Calculated properties

α-cristobalite SiO2(101) slab with 4.9 single Si–OH groups per square nanometer of surface, reaction O-H* + Si3H8 → O-SiH2(SiH3)* + SiH4 (first ligand exchange), periodic cell with a 1.63 nm² cross section
functional: r2SCAN+rVV10
Hirshfeld atomic charge q of the H reaction center at the transition state: 0.12 e
vacuum-referenced highest occupied level of the reacted slab once any volatile product has desorbed: -7.25 eV
vacuum-aligned lowest empty level of the slab after reaction and purge of any gaseous product: -1.52 eV
outward dipole moment change Δμ per cell after the reaction step, relative to the surface before it, excluding any gas-phase product: 0.20 e Å